Calculated properties

Calculations on Sn_6 on the (101) surface of α-cristobalite SiO2 bearing 4.9 F atoms per nm² (non-reacted adsorption configuration) with HSE06+D3(BJ)//r²SCAN+rVV10 (remark: the same calculation in r2SCAN+rVV10 missed its lab check; the flat form isn't level) yield an energy of the heaped or upright form less the flat-lying form of -1.49 eV.